{"compound": "LaY3Sc4O12", "space_group": "Pm", "method": "DFT-HSE06", "static dielectric constant": 27.0}
{"compound": "GdBiO3", "space_group": "R-3", "method": "r²SCAN, with HSE06's ε∞", "static dielectric constant": 26.7}